Q: What does r2SCAN+rVV10 give for a (201)-oriented surface of erbium cadmium sulfide Er₄CdS₇ [Cm, no. 8]?
A: The γ_surf is 0.94 J m-2.